Simulation summary

When Ir3PtAl4 (space group P2/m) is calculated with DFT-r2SCAN, the mean distance from the Pt site to its 12 nearest neighbours is 2.767 Å. We ran DFT-r2SCAN on TiPdPt6 (space group C2/m) and found that its mean distance from the Pt site to its 12 nearest neighbours is 2.780 Å. When PtPd2Ni6 (space group C2/m) is calculated with DFT-PBEsol, the mean distance from the Pt site to its 12 nearest neighbours is 2.602 Å. We ran DFT-r2SCAN on Pt2Ni (space group C2/m) and found that its mean distance from the Pt site to its 12 nearest neighbours is 2.709 Å.